MACE-MPA-0 (machine-learned potential) gives ZrCo3Ge4 (space group Pm, no. 6) a volume of 14.8 Å³ per atom.
r2SCAN-L predicts that Sc3RuGa2Zn3 (space group P-62m, no. 189) has a volume of 17.4 Å³ per atom.
PET-OMAD-S (machine-learned potential) predicts that LaSn2BiO6 (space group R-3, no. 148) has a volume of 16.1 Å³ per atom.
LDA predicts that SnSSe (space group Pbcm) has a volume of 28.9 Å³ per atom.
GGA-PBEsol gives ZnSbP (space group P3m1, no. 156) a volume of 19.5 Å³ per atom.
PET-OMat-S (machine-learned potential) predicts that zinc-blende Si0.5Ge0.5 has a volume of 22.0 Å³ per atom.
r2SCAN+rVV10 predicts that NbWSe2Te2 (space group P3m1, no. 156) (+0.5% isotropic strain within the (0001) plane) has a volume of 24.2 Å³ per atom.
HSE predicts that FeMnPtPd2Ni3 (space group Pm, no. 6) (pressurized to 3 GPa) (remark: doubtful: the cell isn't fully relaxed) has a volume of 13.5 Å³ per atom.
GGA-PBEsol gives Ag2HgSnSTe3 (space group Cm, no. 8) (+0.8% isotropic strain within the (010) plane) a volume of 30.6 Å³ per atom.
r²SCAN predicts that TaCr8 (space group I4/mmm) has a volume of 12.0 Å³ per atom.
HISS gives Au5Zn3 (space group P4/mmm, no. 123) a volume of 16.2 Å³ per atom.
EAM (force field) predicts that Cu4Al (space group P2_13, no. 198) (-1% isotropic strain within the (110) plane) has a volume of 13.1 Å³ per atom.